Computed values

- CuGeP2, (110) film, about 8 Å thick (on the ordered crystal's own axes), with As for the outermost P: LDA DOS near EF (about ±0.2 eV) 0.310 states/eV per atom
- TiPd, (100) film, about 11 Å thick: HSE DOS near EF (about ±0.2 eV) 0.767 states/eV per atom
- YRhPO in P4/nmm, (101) surface, 10.5 Å film: GGA-PBEsol DOS near EF (about ±0.2 eV) 0.156 states/eV per atom
- Al2PtIrMg4 (11-20) in P-6m2, no. 187, 10.8 Å film: rev-vdW-DF2 DOS near EF (about ±0.2 eV) 0.524 states/eV per atom
- Mg5In6Ga in Immm, (001) surface, 13.5 Å film: HSE (remark: doubtful) DOS near EF (about ±0.2 eV) 0.376 states/eV per atom
- MoNb, thin (110)-oriented layer, about 9 Å thick: GGA-PBEsol DOS near EF (about ±0.2 eV) 0.924 states/eV per atom
- Ni2Fe3Mn2 (100) in C2/m, no. 12, 9.9 Å film: HSE (remark: not the ground state) DOS near EF (about ±0.2 eV) 0.344 states/eV per atom, spin polarization ratio near the Fermi energy -37.54 %, maximum local spin moment 3.775 μB
- La2Mg (100) in Cmcm, no. 63, 3.8 Å film: GGA-PBEsol (remark: doubtful) DOS near EF (about ±0.2 eV) 1.823 states/eV per atom
- GaNiRuMg (110) in F-43m, no. 216, 4.2 Å film: r²SCAN DOS near EF (about ±0.2 eV) 1.169 states/eV per atom
- PdPtCa2 (110) in Fm-3m, no. 225, 9.7 Å film: r²SCAN (remark: doubtful) DOS near EF (about ±0.2 eV) 0.318 states/eV per atom
- Hf2Se3 (010) in C2/c, no. 15, 16.7 Å film: r²SCAN DOS near EF (about ±0.2 eV) 0.490 states/eV per atom
- SnPd6La2 in P-3m1, no. 164: GGA-PBEsol DOS near EF (about ±0.2 eV) 0.540 states/eV per atom
- Nb3TiC2Ge2 in P3m1, (11-20) surface, 4.7 Å film: r²SCAN+SOC DOS near EF (about ±0.2 eV) 0.401 states/eV per atom
- Cu2PSe4 (101) in I-42m, no. 121, 14.5 Å film: r²SCAN DOS near EF (about ±0.2 eV) 0.844 states/eV per atom
- Zn2AgSc (110) in F-43m, no. 216, 9.0 Å film: r²SCAN+SOC DOS near EF (about ±0.2 eV) 0.464 states/eV per atom
- B2 iron monosilicide (110), 5.8 Å film: GGA-PBEsol DOS near EF (about ±0.2 eV) 1.009 states/eV per atom
- IrCo2Ni in P-6m2, (11-20) surface, 3.9 Å film: GGA-PBEsol DOS near EF (about ±0.2 eV) 1.504 states/eV per atom, spin polarization ratio near the Fermi energy -42.48 %, maximum local spin moment 1.965 μB
- BaIrSnGe in P4/nmm: OFR2 DOS near EF (about ±0.2 eV) 0.392 states/eV per atom
- Ti2BN in Cmcm, no. 63: HSE DOS near EF (about ±0.2 eV) 0.258 states/eV per atom
- MoWSiGe3 in Cm, no. 8: vdW-DF3-opt2 DOS near EF (about ±0.2 eV) 0.209 states/eV per atom
- Ni5Co (101) in P4/mmm, no. 123, 4.8 Å film: HSE (remark: doubtful: the cells may be in different spin or electronic states, so their differences needn't come from the stated change) DOS near EF (about ±0.2 eV) 0.296 states/eV per atom, spin polarization ratio near the Fermi energy -12.55 %, maximum local spin moment 2.247 μB
- MoTi2Mg (110) in P4/mmm, no. 123, 9.1 Å film: optPBE-vdW DOS near EF (about ±0.2 eV) 1.278 states/eV per atom
- Fe4TaHf3 (110) in P4/mmm, no. 123, 10.9 Å film: r²SCAN+rVV10 DOS near EF (about ±0.2 eV) 0.642 states/eV per atom, spin polarization ratio near the Fermi energy -4.13 %, maximum local spin moment 2.349 μB
- La3RhPt2Sn3 in P-62m, (10-10) surface, 6.6 Å film: HSE DOS near EF (about ±0.2 eV) 0.339 states/eV per atom